Calculated properties

According to harmonic transition-state theory on rev-vdW-DF2, CH3CH2I* → CH2CH2I* + H* on Ru(0001) precovered with 4.9 C2H5/nm² (1.02 nm² of surface per periodic cell) (remark: this method missed its lab check on clean surfaces' barriers; an adsorbed state may be short-lived; the layer has a lower arrangement that the search missed; the barrier may be too high, as the path starts above the reactants' lowest state; the search may have missed a lower arrangement of the layer) has a log10 of the site-normalized backward rate constant in s⁻¹ at unit coverages, 300 °C of 7.7.